With HSE06, we obtain for BDyO<sub>3</sub> [Ama2, #40] (remark: 4f levels left out) a calculated band gap of 6.38 eV.
With HSEsol, we obtain for Be2PdS3 [P42/mmc] a calculated band gap of 2.48 eV.
With HSE06, we obtain for BBiO<sub>3</sub> [P6<sub>3</sub>22, #182] a calculated band gap of 3.82 eV.
With HSE06, we obtain for Ba2VSeS4 [P-1] a calculated band gap of 2.05 eV.
With r²SCAN+rVV10, we obtain for the cesium copper chloride CsCuCl<sub>2</sub> [P1, #1] a calculated band gap of 2.05 eV.
Calculations on the lithium molybdenum arsenide Li<sub>4</sub>MoAs<sub>3</sub> [C2/m, #12] with r²SCAN yield a calculated band gap of 0.45 eV.
Calculations on the potassium titanium fluoride K<sub>2</sub>TiF<sub>6</sub> [P-3m1, #164] with PBE0 yield a calculated band gap of 8.05 eV.
Calculations on RbBiFe2O5 [P2/c] with r²SCAN+U yield a calculated band gap of 2.97 eV.
With HSE06, we obtain for Ba8Bi4H2O [I4/mmm] a calculated band gap of 1.04 eV.
Calculations on MgBeC [F-43m] with PBE yield a calculated band gap of 0.94 eV.
With HSE06, we obtain for Rb2PdF6 [Fm-3m] a calculated band gap of 4.78 eV.
With r²SCAN, we obtain for the iron molybdenum oxide Fe<sub>2</sub>MoO<sub>4</sub> [Pma2, #28] a calculated band gap of 0.00 eV.